compound	symmetry	functional	formation energy [eV/atom]
BrFPd	#4	rev-vdW-DF2	-0.76
BaCoH8Mg2	#166	r2SCAN+rVV10	-0.40
I2K4O	#139	r2SCAN+rVV10	-1.53
IrSbTh	#62	DFT-r2SCAN	-0.98
half-Heusler BiNiZr	-	DFT-r2SCAN	-0.37
NaBi2InO6	R3	DFT-r2SCAN	-1.38
Ca10O(PO4)6	P-6	DFT-r2SCAN	-3.14
O3Ta	#221	DFT-r2SCAN	-2.40
CIn7Nb2	#166	DFT-r2SCAN	-0.19
BKN2Zn	#123	DFT-HSE06	-0.31
GeLi3O5Sc	#1	r2SCAN+rVV10	-2.50
Cr2S3Sc2Se3	#146	r2SCAN+rVV10	-1.44
RbCu6P2	P4/mmm	r2SCAN+rVV10	-0.17
NaORb	#189	r2SCAN+rVV10	-1.16
rock-salt PZr	-	DFT-PBE	-1.38
Y2Tl2N	P-3m1	r2SCAN+rVV10	-0.95